According to PBEsol, trigonal CrVC in P-31m has a lowest q = 0 optical phonon frequency ν_opt (minus sign if imaginary) of 139.8 1/cm.